DFT results

HSE06 on r2SCAN geometries predicts that an added Al atom in a-Zr2Al2O7 (ε_F = E_g/2, referenced to the VBM) (remark: not checked against measurements; a learned potential made the glass) has a lowest-energy charge state of 3 e. DFT (r2SCAN) gives an extra Zn atom in amorphous SiOₓ with x = 1.5 (Fermi level at mid-gap) (remark: not checked against measurements; the glass is a bond-switching model; no lower charge was tried) a lowest-energy charge state of 0.00 e. HSE06 on r2SCAN geometries predicts that an extra Li atom in borophosphosilicate glass with three B and two P to 14 Si (Fermi level at mid-gap) (remark: not checked against measurements; the glass is a bond-switching model) has a lowest-energy charge state of 1 e. HSE06 on r2SCAN geometries predicts that B on Si's site at the Si core of the basal 30° Shockley partial in SiC in P63mc (4H polytype, Burgers vector 1/3⟨1-100⟩, line along ⟨11-20⟩, glide plane (0001), core structure: glide set, with its core atoms paired along the line, one defect per 12.3 Å of line) (remark: not checked against measurements) has a most stable charge state at the dislocation core with the Fermi level at mid-gap of 1 e, an equilibrium charge state q in the bulk for E_F = E_VBM + E_g/2 of -1 e, a +1/-1 charge-state transition energy at the dislocation core, referenced to the bulk valence band edge of 1.82 eV and a Fermi level above the bulk VBM at which the defect in the bulk changes between charge states 0 and -1 of 0.15 eV. HSE06 on r2SCAN geometries gives an added copper atom in amorphous SiO2 with OH/Si = 1/6 (ε_F = E_g/2, referenced to the VBM) (remark: not checked against measurements; the glass is a bond-switching model) a lowest-energy charge state of 1 e. HSE06 on r2SCAN geometries gives an added Mg atom in a-AlN (ε_F = E_g/2, referenced to the VBM) (remark: not checked against measurements; a learned potential made the glass) a lowest-energy charge state of 2 e. DD-PBE0 on r2SCAN geometries gives an extra Ge atom in hydrogenated amorphous silicon nitride (SiN:H) with 20% H (Fermi level at mid-gap) (remark: not checked against measurements; the glass is a bond-switching model; no lower charge was tried; the guest binds to a flaw of the glass in some cells) a lowest-energy charge state of 0.00 e. HSE06 on r2SCAN geometries predicts that an extra K atom in borophosphosilicate glass with three B and two P to 14 Si (Fermi level at mid-gap) (remark: not checked against measurements; the glass is a bond-switching model) has a lowest-energy charge state of 1 e. DFT (r2SCAN) predicts that In dissolved interstitially in a-Si:H with 10% H (ε_F = E_g/2, referenced to the VBM) (remark: not checked against measurements; a learned potential made the glass; the cell was lower at charge 0, which isn't counted) has a lowest-energy charge state of 1 e. HSE06 on r2SCAN geometries gives an added Be atom in a-SiO2 (ε_F = E_g/2, referenced to the VBM) (remark: not checked against measurements; a learned potential made the glass; no lower charge was tried) a lowest-energy charge state of 0.00 e. HSE06 on r2SCAN geometries predicts that one In interstitial in carbon-doped oxide (SiCOH) with a methyl-to-Si ratio of 1/3 (ε_F = E_g/2, referenced to the VBM) (remark: not checked against measurements; the glass is a bond-switching model) has a lowest-energy charge state of 1 e. PBEsol on r2SCAN geometries gives an added Ba atom in a-Al2O3 (ε_F = E_g/2, referenced to the VBM) (remark: not checked against measurements; a learned potential made the glass) a lowest-energy charge state of 2 e. r2SCAN+rVV10 on r2SCAN geometries gives an added Co atom in a-HfO2 (ε_F = E_g/2, referenced to the VBM) (remark: not checked against measurements; a learned potential made the glass) a lowest-energy charge state of 2 e. HSE06 on r2SCAN geometries predicts that an extra Rh atom in amorphous Si3N4 (Fermi level at mid-gap) (remark: not checked against measurements; a learned potential made the glass; no lower charge was tried; the guest binds to a flaw of the glass in some cells) has a lowest-energy charge state of -1 e. HSE06 on r2SCAN geometries predicts that an extra Co atom in borosilicate glass with four B to 15 Si (ε_F = E_g/2, referenced to the VBM) (remark: not checked against measurements; the glass is a bond-switching model) has a lowest-energy charge state of 1 e. r2SCAN+rVV10 on r2SCAN geometries predicts that an extra Na atom in organosilicate glass (SiCOH) with CH2 as a quarter of its bridges (Fermi level at mid-gap) (remark: not checked against measurements; the glass is a bond-switching model) has a lowest-energy charge state of 1 e. r2SCAN+rVV10 on r2SCAN geometries gives an extra K atom in organosilicate glass (SiCOH) with CH2 as a quarter of its bridges (Fermi level at mid-gap) (remark: not checked against measurements; the glass is a bond-switching model) a lowest-energy charge state of 1 e. HSE06 on r2SCAN geometries gives B on Ge's site at the Lomer edge dislocation in Ge in Fd-3m (Burgers vector 1/2⟨110⟩, line along ⟨110⟩, glide plane (001), core structure: 5/7 ring, one defect per 16.1 Å of line) (remark: not checked against measurements; an electronic state is unsure; the crystal between the cell's cores is strongly sheared) a most stable charge state at the dislocation core with the Fermi level 12% of the way up the gap of -1 e and a most stable charge state in the bulk with the Fermi level 12% of the way up the gap of -1 e. DFT (r2SCAN) gives an extra Mo atom in amorphous GeO2 (Fermi level at mid-gap) (remark: not checked against measurements; a learned potential made the glass; a higher charge may be more stable) a lowest-energy charge state of 1 e. r2SCAN+rVV10 on r2SCAN geometries gives an extra Ga atom in amorphous AlN (Fermi level at mid-gap) (remark: not checked against measurements; a learned potential made the glass) a lowest-energy charge state of 1 e. HSE06 on r2SCAN geometries gives Sn on Si's site at the perfect 60° dislocation in Si in Fd-3m (Burgers vector 1/2⟨110⟩, line along ⟨110⟩, glide plane (111), core structure: glide set, with a 5/7 ring and its core atoms paired along the line, one defect per 15.4 Å of line) (remark: not checked against measurements) a most stable charge state at the dislocation core with the Fermi level at mid-gap of 0.00 e and an equilibrium charge state q in the bulk for E_F = E_VBM + E_g/2 of 0.00 e. PBEsol on r2SCAN geometries predicts that an added Na atom in a-Ta3N5 (ε_F = E_g/2, referenced to the VBM) (remark: not checked against measurements; a learned potential made the glass) has a lowest-energy charge state of 1 e. HSE06 on r2SCAN geometries predicts that Ge on Ga's site at the threading screw (c-type) dislocation in GaN in P63mc (screw dislocation, b = [0001], line parallel to b, lowest-energy core configuration found, 1 defect per 10.4 Å of dislocation length) (remark: not checked against measurements) has a most stable charge state at the dislocation core with the Fermi level at mid-gap of 1 e, an equilibrium charge state q in the bulk for E_F = E_VBM + E_g/2 of 1 e and a +1/-1 charge-state transition energy at the dislocation core, referenced to the bulk valence band edge of 2.80 eV. DD-PBE0 on r2SCAN geometries predicts that an extra Ru atom in borosilicate glass with four B to 15 Si (ε_F = E_g/2, referenced to the VBM) (remark: not checked against measurements; the glass is a bond-switching model) has a lowest-energy charge state of 1 e.